We ran r2SCAN on stannite Cu2CdSiTe4 [I-42m, No. 121] and found that its modulus of rigidity (G) is 24 GPa and its E-modulus is 62 GPa.
When NdNi4Si [Cmmm] is calculated with r2SCAN, the enthalpy of formation is -0.53 eV atom⁻¹.